With r²SCAN shifted to the HSE06 gap + spin-orbit coupling, we obtain for Pb<sub>2</sub>Cd<sub>2</sub>Rb<sub>3</sub>Cs (Pm) an index of refraction at 589 nm for light polarized 51° from the c-axis of 3.51, a refractive index at 589 nm for light polarized along b of 3.21 and a n (λ = 589 nm, E at 35° to a) of 2.33.

Calculations on C<sub>12</sub>H<sub>15</sub>NO<sub>4</sub> (P-1) with r²SCAN+rVV10 shifted to the HSE06 gap yield a refractive index nearly perpendicular to (100) at a wavelength of 589 nm of 1.54, a refractive index at 589 nm in a direction 27° from the b axis of 1.93 and an index of refraction at 589 nm for light polarized 11° from the c-axis of 2.23.

Calculations on YSi<sub>3</sub>N<sub>5</sub> (P2<sub>1</sub>2<sub>1</sub>2<sub>1</sub>) with r²SCAN shifted to the HSE06 gap yield a RI at 589 nm (along a) of 2.17, a refractive index at 589 nm for light polarized along b of 2.17 and a refractive index n in the crystallographic c direction at λ = 589 nm of 2.16.

With r²SCAN shifted to the HSE06 gap, we obtain for Ag6Si2O7 (P21) an index of refraction at 589 nm for light polarized 22° from the c-axis of 2.25, a refractive index at 589 nm for light polarized along b of 2.25 and a n (λ = 589 nm, E at 21° to a) of 2.32.

Calculations on ordered ZnTe<sub>0.8</sub>Se<sub>0.2</sub> (P3m1) with r²SCAN+rVV10 shifted to the HSE06 gap yield a n<sub>o</sub>(589 nm) of 2.87 and a refractive index n in the crystallographic c direction at λ = 589 nm of 2.93.

Calculations on C12H18BBrN3P (P-1) with r²SCAN+rVV10 shifted to the HSE06 gap yield a n (λ = 589 nm, E at 27° to a) of 1.58, an index of refraction at 589 nm for light polarized 40° from the c-axis of 1.79 and a refractive index at 589 nm in a direction 54° from the b axis of 1.98.

Calculations on Ca2CrTiO6 (P21/c) with r²SCAN+U shifted to the HSE06 gap yield a refractive index at 589 nm for light polarized along b of 2.54, a n (λ = 589 nm, E at 8° to a) of 2.65 and a refractive index at 589 nm nearly normal to the ab plane of 2.86.

With r²SCAN+rVV10 shifted to the HSE06 gap, we obtain for CaSr<sub>3</sub>Sb<sub>2</sub>S (Immm) a RI at 589 nm (along a) of 3.69, a refractive index at 589 nm for light polarized along b of 3.66 and a refractive index n in the crystallographic c direction at λ = 589 nm of 3.28.

With r²SCAN+U shifted to the HSE06 gap, we obtain for Li5Co3O8 (P1) a refractive index at 589 nm in a direction 21° from the b axis of 2.42, a n (λ = 589 nm, E at 39° to a) of 2.73 and an index of refraction at 589 nm for light polarized 40° from the c-axis of 2.84.

With r²SCAN shifted to the HSE06 gap, we obtain for GaCu<sub>2</sub>Ba<sub>2</sub>F<sub>12</sub> (P-1) a refractive index at 589 nm in a direction 56° from the b axis of 1.38, a n (λ = 589 nm, E at 15° to a) of 1.66 and an index of refraction at 589 nm for light polarized 33° from the c-axis of 1.73.

With r²SCAN+rVV10 shifted to the HSE06 gap, we obtain for C<sub>13</sub>H<sub>22</sub>O<sub>2</sub> (P2<sub>1</sub>) a n (λ = 589 nm, E at 26° to a) of 1.61, a refractive index at 589 nm for light polarized along b of 1.62 and an index of refraction at 589 nm for light polarized 27° from the c-axis of 1.67.

Calculations on LuPSe<sub>4</sub> (P-1) with r²SCAN+rVV10 shifted to the HSE06 gap yield an index of refraction at 589 nm for light polarized 24° from the c-axis of 2.63, a refractive index at 589 nm in a direction 19° from the b axis of 2.78 and a refractive index nearly perpendicular to (100) at a wavelength of 589 nm of 2.94.

Calculations on CoNb2(P2O7)3 (P21/c) with r²SCAN+U shifted to the HSE06 gap yield a n (λ = 589 nm, E at 8° to a) of 1.83, a refractive index at 589 nm for light polarized along b of 1.84 and a refractive index at 589 nm nearly normal to the ab plane of 1.91.

With r²SCAN+rVV10 shifted to the HSE06 gap, we obtain for ZnCaRbCl<sub>5</sub> (C2/c) a n (λ = 589 nm, E at 13° to a) of 1.65, a refractive index at 589 nm for light polarized along b of 1.66 and an index of refraction at 589 nm for light polarized 10° from the c-axis of 1.66.

Calculations on Hg<sub>2</sub>RbI (Cmcm) with r²SCAN+rVV10 shifted to the HSE06 gap yield a RI at 589 nm (along a) of 4.23, a refractive index at 589 nm for light polarized along b of 2.79 and a refractive index n in the crystallographic c direction at λ = 589 nm of 4.20.

Calculations on RbInC<sub>2</sub>O<sub>6</sub> (R-3) with r²SCAN shifted to the HSE06 gap yield a n<sub>o</sub>(589 nm) of 1.68 and a refractive index n in the crystallographic c direction at λ = 589 nm of 1.51.